DFT results

Task: estimate the optB86b-vdW on r²SCAN geometries result for Mn migration by the vacancy mechanism in NbN (P-6m2) (on Nb's site, paired with a vacancy of Nb) (remark: not checked against measurements; activation energies built on it missed their lab check).
Answer: migration barrier within the (001) plane 2.62 eV, Em (3D), upper bound 3.27 eV and highest transition-state energy among the impurity hops, referenced to the ground-state impurity–vacancy complex 1.60 eV

Task: estimate the DFT (PBEsol) result for migration of the Au interstitial in alpha-BeO (path: the lowest for long-range travel within one plane, charge +1) (remark: not checked against measurements).
Answer: migration energy 1.13 eV

Task: estimate the optB86b-vdW on r²SCAN geometries result for Au diffusing by the vacancy mechanism in VN (P6̄m2) (substituting for V, as a complex with a vacant V site) (remark: not checked against measurements; a structure wasn't relaxed in its final electronic state; activation energies built on it missed their lab check).
Answer: migration barrier within the (001) plane 3.14 eV, Em (3D), upper bound 3.16 eV and highest transition-state energy among the impurity hops, referenced to the ground-state impurity–vacancy complex 2.48 eV

Q: What does r2SCAN meta-GGA give for diffusion of the pair of substitutional Al and a vacancy on Si sites along the Σ11 (113)[1-10] symmetric tilt grain boundary in fluorite CoSi2 (remark: not checked against measurements; a lower path may exist)?
A: The activation energy for migration along [11̄0] is 2.57 eV, the activation energy for migration along [332̄] is 2.74 eV, the lowest-direction migration energy relative to bulk is 0.55 eV and the migration barrier in the easiest direction minus the bulk's, plus the segregation energy is -1.85 eV.

Task: estimate the RPBE result for (0001) twin-boundary diffusion of the Ta vacancy in WC-type TaN (remark: not checked against measurements).
Answer: activation energy for migration along [112̄0] 3.52 eV, activation energy for migration along [1̄100] 3.52 eV, lowest-direction migration energy relative to bulk 1.81 eV and migration barrier in the easiest direction minus the bulk's, plus the segregation energy 0.76 eV

Q: What does r2SCAN meta-GGA give for Nb diffusing by the vacancy mechanism in IrAl (Pm3̄m) (on the Al sublattice, in a pair with one Al vacancy) (remark: not checked against measurements; the ideal crystal is unstable in this method; activation energies built on it missed their lab check)?
A: The migration energy for three-dimensional diffusion is 3.64 eV and the highest transition-state energy among the impurity hops, referenced to the ground-state impurity–vacancy complex is 3.64 eV.

Task: estimate the optB86b-vdW on r²SCAN geometries result for Y migration by the vacancy mechanism in Re (P63/mmc) (on Re's site, paired with a vacancy of Re) (remark: not checked against measurements).
Answer: Em along [001] 2.03 eV, Em (3D), upper bound 2.06 eV and highest transition-state energy among the impurity hops, referenced to the ground-state impurity–vacancy complex 2.03 eV

Task: estimate the r2SCAN meta-GGA result for Ta migration by the interstitial mechanism in Mo3Si (Pm-3n) (remark: not checked against measurements).
Answer: migration energy for three-dimensional diffusion 2.11 eV, solution energy at the highest saddle point, relative to bulk Ta 9.40 eV, energy of the true interstitial relative to the lowest-energy configuration, in which it occupies a host site 1.56 eV and interstitial migration energy Em along a path that never takes a substitutional site 0.94 eV

Task: estimate the r2SCAN meta-GGA result for migration of the Fe interstitial in cubic Y₂O₃ (path: the lowest for long-range travel, charge 0) (remark: not checked against measurements).
Answer: migration energy 0.91 eV

Task: estimate the RPBE on r²SCAN geometries result for migration of the Os interstitial in TiC (Fm3̄m) (remark: not checked against measurements).
Answer: migration energy for three-dimensional diffusion 1.17 eV and solution energy at the highest saddle point, relative to bulk Os 9.50 eV

Q: What does RPBE on r²SCAN geometries give for Mn migration by the vacancy mechanism in TiAl3 (I4/mmm) (starting from Mn on Al's site and a vacancy of Al, whose lowest pair has Mn moved to Ti's site) (remark: not checked against measurements; a lower, disordered structure isn't counted; an upper bound; activation energies built on it missed their lab check)?
A: The migration barrier within the (001) plane is 0.90 eV, the Em (3D), upper bound is 1.32 eV and the highest transition-state energy among the impurity hops, referenced to the ground-state impurity–vacancy complex is 0.80 eV.

Q: What does RPBE give for diffusion of the interstitial C along the coincidence interface of Si-terminated NiSi2(111) with Ta-terminated WC-type TaN(0001) (matched at 7:12 surface cells, rotated by 10.9°, TaN strained by -1% and -1%) (remark: the same calculation in r2SCAN missed its lab check; an idealized interface)?
A: The activation energy for migration along [1̄01] is 1.24 eV, the activation energy for migration along [12̄1] is 1.24 eV, the lowest-direction migration energy relative to bulk is 0.79 eV and the migration barrier in the easiest direction minus the bulk's, plus the segregation energy is -1.75 eV.

Q: What does RPBE on r²SCAN geometries give for migration of the Os interstitial in HfB₂ (P6/mmm) (remark: not checked against measurements)?
A: The migration barrier within the (001) plane is 3.49 eV, the Em (3D), upper bound is 4.10 eV, the energy of the true interstitial relative to the lowest-energy configuration, in which it occupies a host site is 2.97 eV and the interstitial migration energy Em along a path that never takes a substitutional site is 0.68 eV.

Task: estimate the RPBE on r²SCAN geometries result for Ir diffusing by the vacancy mechanism in ZrB₂ (P6/mmm) (on the Zr sublattice, in a pair with one Zr vacancy) (remark: not checked against measurements; activation energies built on it missed their lab check).
Answer: migration barrier within the (001) plane 4.64 eV, Em (3D), upper bound 6.78 eV and highest transition-state energy among the impurity hops, referenced to the ground-state impurity–vacancy complex 2.68 eV

Task: estimate the RPBE result for diffusion of the Al self-interstitial in bulk NiAl (remark: the same calculation in r2SCAN missed its lab check; the defect's lowest form includes an antisite, and might come apart).
Answer: Em 0.29 eV

Task: estimate the RPBE result for diffusion of the pair of substitutional Ag and a vacancy on Si sites along the (211) twin boundary in C11b MoSi2 (remark: not checked against measurements).
Answer: activation energy for migration along [12̄0] 2.18 eV, activation energy for migration along [215̄] 2.18 eV and lowest-direction migration energy relative to bulk 1.40 eV

Task: estimate the optB86b-vdW on r²SCAN geometries result for vanadium diffusing by the vacancy mechanism in ZrSi₂ (Cmcm) (on Zr's site, paired with a Zr vacancy, axes c < a < b) (remark: not checked against measurements; an upper bound; activation energies built on it missed their lab check).
Answer: Em along [100] 4.53 eV, upper bound on Em for in-plane migration in (010) 4.65 eV, Em (3D), upper bound 5.79 eV and highest transition-state energy among the impurity hops, referenced to the ground-state impurity–vacancy complex 3.83 eV

Q: What does RPBE give for diffusion of the Au_Ta-V_Ta complex in B1 TaC (path: the lowest for long-range travel) (remark: not checked against measurements)?
A: The migration energy is 3.89 eV.

Q: What does RPBE give for diffusion of the pair of substitutional Cl and a vacancy on Al sites in bulk CsCl-type RhAl (remark: not checked against measurements)?
A: The Em is 1.99 eV.

Q: What does r2SCAN meta-GGA give for migration of the Mn interstitial in AlAs (path: the lowest for long-range travel, charge +2) (remark: not checked against measurements)?
A: The migration energy is 0.91 eV, the pressure derivative of the migration barrier, dE_m/dP is 3.8 Å^3, the slope of migration energy vs. tensile biaxial strain in the (001) plane is -19 meV/%, the smallest signed change in migration barrier per unit tensile strain over all orientations, uniaxial stress along [110] is -18 meV/% and the maximum strain derivative of the migration barrier over orientations, uniaxial stress along [110] (tensile strain positive) is -1 meV/%.

Task: estimate the RPBE result for diffusion of the pair of substitutional Ag and a vacancy on Ru sites in bulk CsCl-type RuAl (remark: not checked against measurements).
Answer: Em 2.09 eV

Task: estimate the PBEsol on r²SCAN geometries result for migration of the Pt interstitial in Ti₃SiC₂ (P6₃/mmc) (remark: not checked against measurements).
Answer: migration barrier within the (001) plane 0.22 eV and solution energy at the highest saddle point, relative to bulk Pt 0.36 eV

Task: estimate the optB86b-vdW on r²SCAN geometries result for Ir migration by the vacancy mechanism in AuAl2 (Fm-3m) (on Al's site, paired with a vacancy of Al) (remark: not checked against measurements; activation energies built on it missed their lab check).
Answer: migration energy for three-dimensional diffusion 1.78 eV and highest transition-state energy among the impurity hops, referenced to the ground-state impurity–vacancy complex 1.78 eV

Task: estimate the RPBE on r²SCAN geometries result for Be diffusing by the vacancy mechanism in ScAl (Pm3̄m) (on the Al sublattice, in a pair with one Al vacancy) (remark: not checked against measurements; the whole cell distorts, so it may depend on the cell's size; an upper bound; activation energies built on it missed their lab check).
Answer: migration energy for three-dimensional diffusion 2.42 eV and highest transition-state energy among the impurity hops, referenced to the ground-state impurity–vacancy complex 2.26 eV

Q: What does optB86b-vdW on r²SCAN geometries give for migration of the Cu interstitial in Ta₄N₃ (I4/mmm) (NaCl-derived structure with ordered structural vacancies) (remark: not checked against measurements; a lower path may be missing)?
A: The migration barrier within the (001) plane is 4.26 eV, the Em (3D), upper bound is 4.61 eV and the solution energy at the highest saddle point, relative to bulk Cu is 7.44 eV.

Task: estimate the optB86b-vdW on r²SCAN geometries result for Sn diffusing by the vacancy mechanism in RhSi (Pnma) (substitutional on the Si site, paired with a Si vacancy, b < a < c setting) (remark: not checked against measurements; activation energies built on it missed their lab check).
Answer: Em along [010] 1.38 eV, Em (3D), upper bound 2.57 eV and highest transition-state energy among the impurity hops, referenced to the ground-state impurity–vacancy complex 1.36 eV

Q: What does RPBE on r²SCAN geometries give for Be diffusing by the vacancy mechanism in Ni₂Si (Pnma) (substitutional on the Ni site, paired with a Ni vacancy, b < a < c setting) (remark: not checked against measurements; activation energies built on it missed their lab check)?
A: The Em along [010] is 0.99 eV, the upper bound on Em for in-plane migration in (001) is 1.23 eV, the Em (3D), upper bound is 1.24 eV and the highest transition-state energy among the impurity hops, referenced to the ground-state impurity–vacancy complex is 0.99 eV.

Task: estimate the optB86b-vdW on r²SCAN geometries result for Bi migration by the vacancy mechanism in Ru2Al3 (I4/mmm) (starting from Bi on Ru's site and a vacancy of Ru, whose lowest pair has Bi moved to Al's site) (remark: not checked against measurements; an upper bound; activation energies built on it missed their lab check).
Answer: migration barrier within the (001) plane 3.37 eV, Em (3D), upper bound 6.97 eV and highest transition-state energy among the impurity hops, referenced to the ground-state impurity–vacancy complex 1.92 eV

Q: What does optB86b-vdW on r²SCAN geometries give for migration of the Cd interstitial in ZrN (Fm3̄m) (remark: not checked against measurements)?
A: The migration energy for three-dimensional diffusion is 2.13 eV, the solution energy at the highest saddle point, relative to bulk Cd is 13.55 eV, the energy of the true interstitial relative to the lowest-energy configuration, in which it occupies a host site is 1.36 eV and the interstitial migration energy Em along a path that never takes a substitutional site is 0.77 eV.

Q: What does r2SCAN meta-GGA give for diffusion of the pair of substitutional W and a vacancy on Al sites along the (112)[1-10] symmetric tilt grain boundary in θ-CuAl2 (remark: not checked against measurements; the defect's lowest form includes an antisite, and might come apart; a path might leave an antisite behind; may depend on the cell's width; a lower path may exist)?
A: The activation energy for migration along [11̄0] is 2.37 eV, the activation energy for migration along [111̄] is 2.37 eV, the lowest-direction migration energy relative to bulk is 1.05 eV and the migration barrier in the easiest direction minus the bulk's, plus the segregation energy is -0.20 eV.

Q: What does r2SCAN meta-GGA give for Zr diffusing by the vacancy mechanism in OsAl (Pm3̄m) (on the Al sublattice, in a pair with one Al vacancy) (remark: not checked against measurements; an upper bound; activation energies built on it missed their lab check)?
A: The migration energy for three-dimensional diffusion is 4.20 eV and the highest transition-state energy among the impurity hops, referenced to the ground-state impurity–vacancy complex is 4.16 eV.

Q: What does DFT (PBEsol) give for diffusion of the pair of substitutional Ru and a vacancy on Al sites in bulk Al3Sc (remark: the same calculation in r2SCAN missed its lab check)?
A: The Em is 2.00 eV.